Calculated properties

| crystal | space group | system | measured | functional | result |
|---|---|---|---|---|---|
| ZrO2 | P42/nmc | at 20 GPa | ZrO2 (phase not stated) at ambient pressure: shear modulus 95 GPa (ceramic, 298 K, dense, CaO-stabilised); ZrO2 (tetragonal, P42/nmc) at ambient pressure: Young's modulus 207 GPa (ceramic) | r2SCAN meta-GGA | G_H 120.4 GPa; Young's modulus (Voigt–Reuss–Hill average) 317.2 GPa; c11 494.6 GPa; c12 306.9 GPa; c13 134.3 GPa |
| TiAu2Al | P6_3/mmc, #194 | - | - | PET-OMat-S (machine-learned potential) | G_H 45.07 GPa; Young's modulus (Voigt–Reuss–Hill average) 121.5 GPa; c11 198.0 GPa; c12 114.6 GPa; c13 91.23 GPa; c33 210.8 GPa |
| Al2Ga3N3O3 | Pmm2, #25 | - | - | DFT (PBEsol) | G_H 50.12 GPa; Young's modulus (Voigt–Reuss–Hill average) 131.8 GPa; highest phonon frequency at q = 0 for the cell used in the calculation 854.3 cm-1; formation energy referenced to the Pmm2 phases of Al5N3O3 and Ga5N3O3 25.08 meV per atom; Poisson's ratio (Voigt–Reuss–Hill average) 0.315; speed of sound (longitudinal, polycrystalline) 6.439 km/s |
| TaW3 | Immm, #71 | - | - | PET-OMAD-S (machine-learned potential) | G_H 100.7 GPa; Young's modulus (Voigt–Reuss–Hill average) 268.0 GPa; Poisson's ratio (Voigt–Reuss–Hill average) 0.331; speed of sound (longitudinal, polycrystalline) 4.596 km/s; polycrystalline shear wave velocity 2.311 km/s; θ_D from elastic constants 305.4 K |